Crystal & Space group & Method & Formation energy [eV/atom] \\
\hline
Al₅N₃PAs & #21 & r2SCAN meta-GGA & -0.99 \\
Ti₂Rh₂GaAl & #187 & HSE06 hybrid DFT & -0.89 \\
CuZnAlSe₃ & #8 & SG4 & -0.57 \\
SrPdCl₆ & #166 & r2SCAN+D3(BJ) & -1.40 \\